DFT results

MACE-MPA-0 (machine-learned potential) predicts that LaScAl2O6 [P4/mmm] has a ΔH_mix relative to LaAlO3 (Pm-3m) and ScAlO3 (Pm-3m) of 15.02 meV per atom.
HSE06 hybrid DFT gives LaSc3Al4O12 [Im-3m] (remark: doubtful: it includes the strain energy of another functional's geometry) a ΔH_mix relative to LaAlO3 (Pm-3m) and ScAlO3 (Pm-3m) of 10.99 meV per atom.
HSE06 hybrid DFT predicts that La3ScAl4O12 [Im-3m] (remark: doubtful: it includes the strain energy of another functional's geometry) has a ΔH_mix relative to LaAlO3 (Pm-3m) and ScAlO3 (Pm-3m) of 12.37 meV per atom.